Calculated properties

diamond cubic Si, O on a lattice site (O_Si), N↑ − N↓ equivalent to 1 μB at q = +1 and 0 μB at q = 0; HSE (remark: it has rearranged away from the named sites; a lower electronic state was found; one vibration describes it poorly; from an extrapolated curve; such values missed their lab check); HR factor, q = +1, starting at the q = 0 geometry: 40